DFT results

| compound | case | method | remark | ¹⁷O quadrupolar coupling constant C_Q [MHz] | quadrupolar asymmetry |
|---|---|---|---|---|---|
| InGaZnO4 in the amorphous state | O atom (bonded to 2 In, 1 Ga and 1 Zn; 2.58 Å from the defect) at an O vacancy (charge +2; the missing O was bonded to 2 Ga and 1 Zn; nearest metals Ga at 2.1 Å, Zn at 2.2 Å, Ga at 2.6 Å, Zn at 3.0 Å and In at 3.2 Å) | DFT (r2SCAN) | such values missed their lab check; a learned potential made the glass | -3.03 | 0.16 |